Calculated properties

HISS run on missing O atom with F added, near the boundary of amorphous Al2O3 on amorphous In3GaZn2O8, within non-crystalline In3GaZn2O8, 6.7 Å from interface no. 2 (remark: one site in one model; the defect moves or rebonds away from this site; a lower structure may be missing; not checked against measurements) finished: fluorine binding energy (positive when bound, relative to the free atom) for EF at the top of the valence band of amorphous In3GaZn2O8 = 0.54 eV, energy gain on capture of a free F atom (positive if bound), Fermi level at the centre of the a-In3GaZn2O8 gap = 2.13 eV, E_bind of F (isolated-atom reference, positive = stable against loss of the atom), EF at the amorphous In3GaZn2O8 CBM = 3.72 eV
r2SCAN run on an O vacancy with added F near the interface of amorphous HfO2 on amorphous InGaZnO4, 0.0 Å into the amorphous HfO2 from interface 1 (remark: one site in one model; includes a wider rearrangement of the stack; not checked against measurements) finished: detachment energy of fluorine as a free atom, with the charge state staying at +1 = 7.10 eV
HSE06 run on W on Ga's site with added F near the interface of amorphous SiO2 on amorphous InGaZnO4 (model 2), within non-crystalline InGaZnO4, 6.8 Å from interface no. 1 (remark: one site in one model; includes a wider rearrangement of the stack; not checked against measurements) finished: fluorine binding energy (positive when bound, relative to the free atom) for EF at the top of the valence band of amorphous InGaZnO4 = 1.57 eV, energy gain on capture of a free F atom (positive if bound), Fermi level at the centre of the a-InGaZnO4 gap = 2.88 eV, E_bind of F (isolated-atom reference, positive = stable against loss of the atom), EF at the amorphous InGaZnO4 CBM = 4.19 eV
HISS run on missing O atom with F added, near the boundary of amorphous Al2O3 on amorphous InGaZnO4, within non-crystalline Al2O3, 2.0 Å from interface no. 1 (remark: one site in one model; a lower structure may be missing; not checked against measurements) finished: fluorine binding energy (positive when bound, relative to the free atom) for EF at the top of the valence band of amorphous InGaZnO4 = 2.88 eV, energy gain on capture of a free F atom (positive if bound), Fermi level at the centre of the a-InGaZnO4 gap = 4.65 eV, E_bind of F (isolated-atom reference, positive = stable against loss of the atom), EF at the amorphous InGaZnO4 CBM = 6.43 eV
HISS run on regular C-C bond with added F near the interface of SiO2 on the polar faces of 4H-SiC (model 4), 1.1 Å inside 4H-SiC from interface 1, SiO2/4H-SiC on the (0001) Si face (remark: one site in one model; the passivant doesn't stay bonded at the defect; the defect moves or rebonds away from this site; not checked against measurements) finished: detachment energy of fluorine as a free atom, with the charge state staying at 0 = 1.90 eV
HSE06 run on F-decorated Si dangling-bond defect (two Si-Si back bonds, one Si-O back bond) close to the Si(001)-Al2O3 interface, 0.6 Å into the silicon from its lower (001) interface with Al2O3 (interface 2) (remark: one site in one model; the site was built around H, so may be tight; a lower structure may be missing; not checked against measurements) finished: detachment energy of fluorine as a free atom, with the charge state staying at 0 = 6.05 eV, F detachment energy to a free atom (electron chemical potential at the Si valence band top, positive if bound) = 5.75 eV, energy gained on binding a free fluorine atom when the Fermi level lies at silicon mid-gap = 5.99 eV, energy required to remove F as a free atom with EF at the bottom of the Si conduction band = 5.43 eV
HSE06 run on regular Si-Si bond with added F near the interface of SiO2 on Si(001), within non-crystalline SiO2, 0.2 Å from interface no. 2 (remark: one site in one model; the passivant doesn't stay bonded at the defect; not checked against measurements) finished: detachment energy of fluorine as a free atom, with the charge state staying at 0 = 3.28 eV, energy required to remove F as a free atom with EF at the bottom of the Si conduction band = 3.93 eV
HSE06 run on missing O atom with F added, near the boundary of amorphous HfO2 on amorphous In3GaZn2O8, within non-crystalline HfO2, 5.1 Å from interface no. 1 (remark: one site in one model; the defect moves or rebonds away from this site; a lower structure may be missing; not checked against measurements) finished: fluorine binding energy (positive when bound, relative to the free atom) for EF at the top of the valence band of amorphous In3GaZn2O8 = 3.13 eV, energy gain on capture of a free F atom (positive if bound), Fermi level at the centre of the a-In3GaZn2O8 gap = 4.27 eV, E_bind of F (isolated-atom reference, positive = stable against loss of the atom), EF at the amorphous In3GaZn2O8 CBM = 5.40 eV
HISS run on missing O atom with F added, near the boundary of amorphous Al2O3 on amorphous InGaZn4O7, within non-crystalline InGaZn4O7, 0.2 Å from interface no. 2 (remark: one site in one model; a lower structure may be missing; includes a wider rearrangement of the stack; not checked against measurements) finished: fluorine binding energy (positive when bound, relative to the free atom) for EF at the top of the valence band of amorphous InGaZn4O7 = 3.41 eV, energy gain on capture of a free F atom (positive if bound), Fermi level at the centre of the a-InGaZn4O7 gap = 5.10 eV
HISS run on an O vacancy with added F near the interface of Si4O5N2 on Si(001), 0.3 Å into the amorphous Si4O5N2 from interface 1 (remark: one site in one model; its depth differs with its charge; not checked against measurements) finished: F detachment energy to a free atom (electron chemical potential at the Si valence band top, positive if bound) = 5.25 eV
HSE06 run on an O vacancy with added F near the interface of amorphous Al2O3 on bixbyite In2O3(001), 1.9 Å into the amorphous Al2O3 from interface 1 (remark: one site in one model; includes a wider rearrangement of the stack; a lower structure may be missing; not checked against measurements) finished: energy gained by binding a free F atom with the Fermi level at the top of the valence band of bixbyite In2O3 = 1.97 eV, binding energy with respect to free atomic fluorine for a mid-gap Fermi level in bixbyite-type In2O3 (positive means favourable) = 3.27 eV, F binding energy Eb (free-atom reference, positive if bound, EF at the bixbyite In2O3 CBM) = 4.57 eV
HSE06 run on F-decorated Si dangling-bond defect (two Si-Si back bonds, one Si-O back bond) close to the Si(001)-HfO2 interface, 0.5 Å into the silicon from its upper (001) interface with HfO2 (interface 1) (remark: one site in one model; the site was built around H, so may be tight; a lower structure may be missing; not checked against measurements) finished: detachment energy of fluorine as a free atom, with the charge state staying at 0 = 6.09 eV, F detachment energy to a free atom (electron chemical potential at the Si valence band top, positive if bound) = 5.80 eV, energy gained on binding a free fluorine atom when the Fermi level lies at silicon mid-gap = 6.09 eV, energy required to remove F as a free atom with EF at the bottom of the Si conduction band = 5.99 eV